{"formula": "Ag5Au6Bi", "sg": "Immm", "xc": "r2SCAN meta-GGA", "bare intraband plasma frequency ħω_p [eV]": 5.41, "minimum unscreened ħω_p over polarizations [eV]": 5.30, "−ε′/ε″ (633 nm)": 1.3, "solar absorptivity of the opaque material [%]": 24, "visible transmittance T_vis at a film thickness of 10 nm [%]": 32, "width of the photon-energy range with hyperbolic dispersion [eV]": 0.00}
{"formula": "Sn2AgSr", "sg": "Cmcm, No. 63", "xc": "r2SCAN meta-GGA", "bare intraband plasma frequency ħω_p [eV]": 4.70, "minimum unscreened ħω_p over polarizations [eV]": 2.05, "lowest plasmon frequency [eV]": 11.80, "solar absorptivity of the opaque material [%]": 44, "visible transmittance T_vis at a film thickness of 10 nm [%]": 31, "width of the photon-energy range with hyperbolic dispersion [eV]": 0.00}
{"formula": "Al3Cu7Ca2", "sg": "P2/m, No. 10", "xc": "r2SCAN meta-GGA", "bare intraband plasma frequency ħω_p [eV]": 5.82, "minimum unscreened ħω_p over polarizations [eV]": 4.91, "lowest plasmon frequency [eV]": 12.89, "−ε′/ε″ (633 nm)": 1.6, "solar absorptivity of the opaque material [%]": 26, "visible transmittance T_vis at a film thickness of 10 nm [%]": 47}
{"formula": "Sn4InCa", "sg": "Cmmm, No. 65", "xc": "r2SCAN meta-GGA", "bare intraband plasma frequency ħω_p [eV]": 6.49, "minimum unscreened ħω_p over polarizations [eV]": 4.58, "lowest plasmon frequency [eV]": 12.55, "−ε′/ε″ (633 nm)": 0.96, "solar absorptivity of the opaque material [%]": 21, "visible transmittance T_vis at a film thickness of 10 nm [%]": 14}